{"formula": "OCH3-terminated α-cristobalite SiO2(101) at 4.9 OCH3 nm⁻²", "case": "etch step (*O)3Si(OCH3) + H2O(g) → (*O)2Si(OCH3)(OH) + *OH (H2O breaking the Si-O back bond), 1.63 nm² cell", "xc": "RPBE//r2SCAN+rVV10", "remark": "r2SCAN+rVV10 missed its lab check on barriers", "activation barrier relative to the adsorbed reactants [eV]": 1.72, "saddle-point energy relative to the separated-reactant asymptote [eV]": 1.75, "ΔE‡_rev [eV]": 1.09}